Q: What does DFT-PBE give for α-Ti (remark: without LO-TO splitting)?
A: The highest zone-center phonon frequency is 175 cm⁻¹.

Q: What does PET-OMAD-S (machine-learned potential) give for LaZn (space group Pm-3m) (at 4 GPa) (remark: without LO-TO splitting)?
A: The highest zone-center phonon frequency is 137 cm⁻¹.

Task: estimate the DFT (r2SCAN) result for rock-salt TiC (biaxially strained by +1.6% in the (110) plane, cell otherwise fixed) (remark: without LO-TO splitting).
Answer: highest zone-center phonon frequency 491 cm⁻¹

Q: What does DFT-PBEsol give for Hf2MoC2N (space group #107) (remark: without LO-TO splitting)?
A: The highest zone-center phonon frequency is 668 cm⁻¹.